titanium substituting for scandium at the coincidence interface of Al₃Sc(111) with N-terminated wurtzite-type AlN(0001̄), one solute atom per 1.16 nm², matched at 4:13 surface cells, rotated by 13.9°, AlN strained by 3.2% and 3.2% by RPBE (remark: not checked against measurements; an idealized interface, with no sites tried inside the AlN) -> minimum segregation energy over all sites, relative to a substitutional site in bulk Al₃Sc (negative if bound) 0.05 eV
P_Sc substitutional defect at the Al₃Sc(111)/Ti(0001) coincidence-lattice interface, one solute atom per 0.87 nm², matched at 1:4 surface cells, rotated by 0°, Ti strained by -1.6% and -1.6% by DFT-r2SCAN (remark: not checked against measurements; an idealized interface, with no sites tried inside the Ti) -> minimum segregation energy over all sites, relative to a substitutional site in bulk Al₃Sc (negative if bound) -2.11 eV